Calculated properties

With DFT (r2SCAN), we obtain for Tm2RuCd2 in I4/mmm a density of 10.20 g/cm³, an energy above competing phases of -6 meV/atom and a states at Fermi level of 0.38 per eV per atom.
With DFT (r2SCAN), we obtain for Sc2Te in P4/nmm a density of 5.28 g/cm³, a cohesive energy of 4.33 eV/atom and a states at Fermi level of 0.537 per eV per atom.
With DFT (r2SCAN), we obtain for CuAu5Si in P4/mmm a magnetic moment of 0.0 μB/atom.
With r²SCAN+rVV10, we obtain for PtIn31Sb32 in P-43m a volume of 34 Å³/atom.
Calculations on the (010) surface of LaSBr in Pbca with DFT (r2SCAN) yield an ionization potential of 6.5 eV.
Calculations on the (100) surface of Ba2CaMoO6 in Fm-3m with band alignment in G0W0 (on r²SCAN's bands) (remark: edges about 0.4 eV deeper on a face of like energy) yield an ionisation energy by G0W0 at the most stable face of 6.15 eV and an electron affinity by G0W0 at the most stable face of 2.26 eV.
Calculations on Sc4In2O9 in P-3c1 with DFT (r2SCAN) yield a formation energy of -3.1 eV/atom.
Calculations on Gd2HgO4 in P-3m1 with DFT (r2SCAN) yield a volume of 17 Å³/atom.
With DFT (r2SCAN), we obtain for CuPtS2 in C2/m a formation energy of -0.3 eV/atom.
With r²SCAN+rVV10, we obtain for the (021) face of Ca3Bi2O in Cmcm a surface energy of 0.7 J/m2.
Calculations on the (110) face of zinc-blende beryllium telluride (atoms: as cut, against: water) with r²SCAN+rVV10 yield a semilocal ionisation energy of 4.95 eV and a semilocal electron affinity of 2.79 eV.
Calculations on La4MgMo2O12 in C2/m with r²SCAN+U yield a density of 5.76 g/cm³ and an energy above competing phases of 108 meV/atom.